Q: What does HSE06-D3(BJ)//r²SCAN+rVV10 give for the reaction Hf* + 4 F* + HCl(g) → Hf vacancy + HfF3Cl(g) + HF(g) at a top Hf atom (originally bonded to 6 F) on amorphous HfOF₂ (a-HfOF₂) (surface unit cell of 1.39 nm²) (remark: r2SCAN+rVV10 missed its lab check on which materials etch; one site of one small amorphous model)?
A: The overall reaction energy per atom removed is 2.67 eV.

Task: estimate the ωB97M-V//r²SCAN+rVV10 result for the reaction In* + 3 F* + 2 HNMe2(g) → In vacancy + InF(NMe2)2(g) + 2 HF(g) at a top In atom (originally bonded to 6 F) on InF₃(011̄2) (surface unit cell of 1.17 nm²) (remark: r2SCAN+rVV10 missed its lab check on which materials etch).
Answer: overall reaction energy per atom removed 5.84 eV

Q: What does RPBE//r²SCAN+rVV10 give for the reaction Zn* + 2 F* + 2 Al(CH3)3(g) → Zn vacancy + Zn(CH3)2(g) + 2 AlF(CH3)2(g) at a top Zn atom (originally bonded to 4 F and 1 O) on fluorinated wurtzite ZnO(10-10), with 11.9 F per nm² (1.34 nm² cell) (remark: r2SCAN+rVV10 missed its lab check on which materials etch; the surface is metastable, as it has a lower form)?
A: The overall reaction energy per atom removed is -1.02 eV.

Task: estimate the ωB97M-V//r²SCAN+rVV10 result for the reaction Ni* + 2 Cl* + NMe3(g) → Ni vacancy + NiCl2(NMe3)(g) at a top Ni atom (originally bonded to 5 Cl) on NiCl₂(101̄4) (surface unit cell of 1.44 nm²) (remark: not checked against measurements).
Answer: overall reaction energy per atom removed 2.01 eV

Task: estimate the HSE06-D3(BJ)//r²SCAN+rVV10 result for the reaction Sn* + 4 F* + 4 SiCl4(g) → Sn vacancy + SnCl4(g) + 4 SiFCl3(g) at a top Sn atom (originally bonded to 6 F) on SnF₄(001) (surface unit cell of 1.65 nm²) (remark: r2SCAN+rVV10 missed its lab check on which materials etch).
Answer: overall reaction energy per atom removed 0.47 eV

Task: estimate the HSE06-D3(BJ)//r²SCAN+rVV10 result for the reaction Ca* + 2 F* + 2 CH4(g) → Ca vacancy + Ca(CH3)2(g) + 2 HF(g) at a top Ca atom (originally bonded to 7 F) on CaF₂(111) (surface unit cell of 1.52 nm²) (remark: r2SCAN+rVV10 missed its lab check on which materials etch).
Answer: overall reaction energy per atom removed 11.80 eV

Task: estimate the ωB97M-V//r²SCAN+rVV10 result for the reaction Ga* + 3 HCl(g) + 2 NH3(g) → Ga vacancy holding 3 H + GaCl3(NH3)2(g) at a top Ga atom (originally bonded to 3 O) on β-Ga₂O₃ (010), clean surface (surface unit cell of 1.37 nm²) (remark: not checked against measurements; the surface is metastable, as it has a lower form).
Answer: overall reaction energy per atom removed -6.00 eV

Q: What does rev-vdW-DF2//r²SCAN+rVV10 give for the reaction Al* + 3 F* + 3 Ga(NMe2)3(g) → Al vacancy + Al(NMe2)3(g) + 3 GaF(NMe2)2(g) at a top Al atom (originally bonded to 5 F) on (011̄2) surface of α-AlF₃ at its pentacoordinate site (surface unit cell of 1.92 nm²) (remark: r2SCAN+rVV10 missed its lab check on which materials etch)?
A: The overall reaction energy per atom removed is 5.70 eV.

Task: estimate the rev-vdW-DF2//r²SCAN+rVV10 result for the reaction Hf* + 4 F* + 4 SiCl4(g) → HfCl4(g) + 4 SiFCl3(g) at the added Hf atom (originally bonded to 6 F) on HfF₄(100) with a single extra HfF₄ formula unit (surface unit cell of 1.52 nm²) (remark: r2SCAN+rVV10 missed its lab check on which materials etch).
Answer: overall reaction energy per atom removed 0.31 eV

Q: What does HSE06-D3(BJ)//r²SCAN+rVV10 give for the reaction Ga* + 3 F* + PMe3(g) → Ga vacancy + GaF3(PMe3)(g) at a top Ga atom (originally bonded to 5 F) on (011̄2) GaF₃ at the fivefold site (surface unit cell of 2.01 nm²) (remark: not checked against measurements)?
A: The overall reaction energy per atom removed is 2.44 eV.

Q: What does ωB97M-V//r²SCAN+rVV10 give for the reaction Al* + 3 F* + 2 SiCl4(g) → Al vacancy + AlFCl2(g) + 2 SiFCl3(g) at a top Al atom (originally bonded to 2 O and 2 F) on non-crystalline Al₂O₃ with 7.2 F atoms per square nanometre (surface unit cell of 1.11 nm²) (remark: r2SCAN+rVV10 missed its lab check on which materials etch; one patch of a glass that a learned potential made; the surface is metastable, as it has a lower form)?
A: The overall reaction energy per atom removed is 2.54 eV.

Task: estimate the r²SCAN+rVV10 result for the etch reaction LiF(s) + CO(g) → LiF(CO)(g) of LiF (bulk) (space group Fm-3m).
Answer: overall reaction energy per atom removed 2.62 eV